Formula & Space group & System & Method & V/N [A^3/atom] \\
\hline
Ba3WO6 & #225 & under an applied pressure of 10 GPa & DFT-r2SCAN & 16.1 \\